DFT results

Crystal; Space group; Functional; Result
RuRhPt2; I-4m2; r²SCAN; "Ru 4d partial density of states at the Fermi level per eV per Ru atom 1.29; Rh 4d partial density of states at the Fermi level per eV per Rh atom 1.09; Pt 5d partial density of states at the Fermi level per eV per Pt atom 0.79"
CrFe4Al3; P4/mmm; r²SCAN; "Cr 3d partial density of states at the Fermi level per eV per Cr atom 0.82; Fe 3d partial density of states at the Fermi level per eV per Fe atom 0.82; Al 3p partial density of states at the Fermi level per eV per Al atom 0.14"
Ti3VGe2C2; P3m1; r²SCAN; "Ti 3d partial density of states at the Fermi level per eV per Ti atom 0.64; V 3d partial density of states at the Fermi level per eV per V atom 0.94; Ge 4s partial density of states at the Fermi level per eV per Ge atom 0.015; Ge 4p partial density of states at the Fermi level per eV per Ge atom 0.21; C 2p partial density of states at the Fermi level per eV per C atom 0.053"
La2Mg4NiAg; Amm2; r²SCAN; "La 5d partial density of states at the Fermi level per eV per La atom 0.98; La 4f partial density of states at the Fermi level per eV per La atom 0.080; Ni 3d partial density of states at the Fermi level per eV per Ni atom 0.31; Ag 4d partial density of states at the Fermi level per eV per Ag atom 0.026"
GdY2Mg3HgAl2; Amm2; r²SCAN; "Gd 5d partial density of states at the Fermi level per eV per Gd atom 0.66; Gd 4f partial density of states at the Fermi level per eV per Gd atom 0.032; Y 4d partial density of states at the Fermi level per eV per Y atom 0.68; Hg 5d partial density of states at the Fermi level per eV per Hg atom 0.010; Al 3p partial density of states at the Fermi level per eV per Al atom 0.53"
Heusler Rh2CuSn; Fm-3m; r²SCAN; "Rh 4d partial density of states at the Fermi level per eV per Rh atom 0.60; Cu 3d partial density of states at the Fermi level per eV per Cu atom 0.15; Sn 5s partial density of states at the Fermi level per eV per Sn atom 0.020; Sn 5p partial density of states at the Fermi level per eV per Sn atom 0.11"
Pr3NiGa10; Pmmm; r²SCAN; "Pr 5d partial density of states at the Fermi level per eV per Pr atom 0.51; Ni 3d partial density of states at the Fermi level per eV per Ni atom 0.23; Ga 4s partial density of states at the Fermi level per eV per Ga atom 0.023; Ga 4p partial density of states at the Fermi level per eV per Ga atom 0.14"
CuAu6Al; I4/mmm; r²SCAN; "Cu 3d partial density of states at the Fermi level per eV per Cu atom 0.079; Au 5d partial density of states at the Fermi level per eV per Au atom 0.072; Al 3p partial density of states at the Fermi level per eV per Al atom 0.35"